Calculated properties

calcite-type aluminum orthoborate | DD-RSH-CAM | computed DD-RSH-CAM minimum direct gap minus fundamental gap: 0.11 eV
B4 magnesium sulfide | DD-RSH-CAM | computed DD-RSH-CAM minimum direct gap minus fundamental gap: 0.00 eV
anti-bixbyite magnesium nitride | DD-RSH-CAM | computed DD-RSH-CAM minimum direct gap minus fundamental gap: 0.00 eV
monoclinic Sc₂Se₂S (space group C2/m, no. 12) | DD-RSH-CAM with spin-orbit coupling | computed DD-RSH-CAM minimum direct gap minus fundamental gap: 0.92 eV
CuTaO3 (space group C2/m) | DD-RSH-CAM with spin-orbit coupling | computed DD-RSH-CAM minimum direct gap minus fundamental gap: 0.04 eV
YPS (space group Pnma) | DD-RSH-CAM with spin-orbit coupling | computed DD-RSH-CAM minimum direct gap minus fundamental gap: 0.02 eV
rhombohedral In₂(CN₂)₃ (space group R3̄c, no. 167) | DD-RSH-CAM with spin-orbit coupling | computed DD-RSH-CAM minimum direct gap minus fundamental gap: 0.00 eV
hexagonal Sn₆SiO₈ (space group P6₃mc, no. 186) | DD-RSH-CAM with spin-orbit coupling | computed DD-RSH-CAM minimum direct gap minus fundamental gap: 0.00 eV
monoclinic Rb₃GeSe₃ (space group C2/c, no. 15) | DD-RSH-CAM with spin-orbit coupling | computed DD-RSH-CAM minimum direct gap minus fundamental gap: 0.01 eV
tetragonal AgZn₂GaS₄ (space group I4̄2m, no. 121) | DD-RSH-CAM with spin-orbit coupling | computed DD-RSH-CAM minimum direct gap minus fundamental gap: 0.00 eV
M-LiTa₃O₈ | DD-RSH-CAM with spin-orbit coupling | computed DD-RSH-CAM minimum direct gap minus fundamental gap: 0.10 eV
Ge2SiO6 (space group Ibam) | DD-RSH-CAM with spin-orbit coupling | computed DD-RSH-CAM minimum direct gap minus fundamental gap: 0.03 eV